DFT results

Q: What does r2SCAN+rVV10 give for a surface Ta atom (bonded to H and 5 N; 0.7 Å below the adsorbate-free surface's top heavy atom; one of 2 alike) beside intact adsorbed B2H6 on bare cubic TaN(100), distorted (coverage 0.65 per nm²) (remark: the thin slab distorts; the surface is metastable, as it has a lower form; at best metastable, as a reacted form is lower)?
A: The r(Ta-H) is 2.15 angstrom, the minimum Ta–N bond length is 2.18 angstrom and the Ta-N bond length (max) is 2.31 angstrom.

Q: What does r2SCAN+rVV10 give for a surface Ta atom (bonded to H and 10 Ta, and to C of the adsorbate; 0.1 Å above the adsorbate-free surface's top heavy atom) beside intact adsorbed SiMe3(NHSiMe3) on clean Ta(110) (surface coverage 0.81 nm⁻²)?
A: The r(Ta-H) is 2.27 angstrom, the min. Ta-Ta bond distance is 2.81 angstrom, the upper end of the Ta–Ta bond-length range is 3.31 angstrom and the distance from surface Ta to the bonded C atom of the adsorbate is 2.78 angstrom.